DFT results

saddle-point configuration for an inward N hop at the Al-terminated NiAl(100) surface, N coverage 1.5 atoms/nm², between the most stable surface site and the most stable subsurface site up to 2.15 Å deep / rev-vdW-DF2 / height of the nitrogen atom over the uppermost atoms of the pristine surface -1.07 angstrom / d_min(N–Ni) 1.89 angstrom / d_min(N–Al) 1.91 angstrom / partial charge on N from Bader analysis -2.10 e
N/W(100) penetration TS, N coverage 1.2 atoms/nm², between the most stable surface site and the most stable subsurface site up to 2.15 Å deep / rev-vdW-DF2 / height of the nitrogen atom over the uppermost atoms of the pristine surface -2.22 angstrom / d_min(N–W) 1.96 angstrom / partial charge on N from Bader analysis -1.42 e
N adsorbed on Al/Ru-terminated RuAl(110), N areal density 1.3 nm⁻², minimum-energy site / rev-vdW-DF2 / height of the nitrogen atom over the uppermost atoms of the pristine surface 1.07 angstrom / d_min(N–Ru) 1.86 angstrom / d_min(N–Al) 2.02 angstrom / partial charge on N from Bader analysis -1.08 e
N/Ru(10-11) penetration TS, 4.5 nitrogen atoms per square nanometre adsorbed (3 per cell), the most weakly bound one between its most stable site up to 2.15 Å deep and its most stable site 2.15 to 4.3 Å deep, the others staying on the surface / rev-vdW-DF2 / height of the nitrogen atom over the uppermost atoms of the pristine surface -2.92 angstrom / d_min(N–Ru) 1.84 angstrom / distance from N to its nearest N neighbor in the adlayer 4.02 angstrom / partial charge on N from Bader analysis -0.92 e
N at the transition state for diffusion into the stepped Ir(211) surface, adsorbed nitrogen at 9.6 atoms per nm² (7 per cell), only the most loosely bound atom going subsurface, between its most favorable sites on the surface and at most 2.15 Å below it / rev-vdW-DF2 / height of the nitrogen atom over the uppermost atoms of the pristine surface -0.82 angstrom / d_min(N–Ir) 1.96 angstrom / distance from N to its nearest N neighbor in the adlayer 2.73 angstrom / partial charge on N from Bader analysis -0.77 e